formula, space group, functional, remark, result
KGeP, R3m, PET-OMat-S (machine-learned potential), without LO-TO splitting, highest zone-center phonon frequency 342 cm-1
Mg2Cd3S5, R-3m, PET-OMat-S (machine-learned potential), -, formation energy -0.87 eV/atom
ordered Mo0.75W0.25SSe, P1, rVV10, -, volume 19.9 Å³/atom
Ag2CuAl9, P-3m1, PET-OMat-S (machine-learned potential), -, lowest optical phonon at the zone centre (negative if imaginary) 43.60 cm⁻¹